DFT results

Na2FeAlMo2O10 [No. 187]
functional: r2SCAN
shear modulus: 29 GPa
Young's modulus: 77 GPa

ScCoRhSn [No. 216]
functional: r2SCAN
shear modulus: 74 GPa
Young's modulus: 189 GPa

Zr4V3CrAs4 [P21/m]
functional: r2SCAN
shear modulus: 90 GPa
Young's modulus: 222 GPa

Fe3Ni2Cu3 [No. 123]
functional: r2SCAN
shear modulus: 77 GPa
Young's modulus: 201 GPa